W3Ru (Pm-3m) | DFT (PBEsol) | enthalpy of formation: 0.25 eV per atom